Computed values

[PBE] Sb4S3Te3, atomically thin sheet, biaxial in-plane strain ε = +2% (remark: doubtful): hole effective mass mh* harmonically averaged over directions = 0.420 m_0
[PBEsol] Si5GeN8 [Cc] (remark: doubtful): hole effective mass mh* harmonically averaged over directions = 1.410 m_0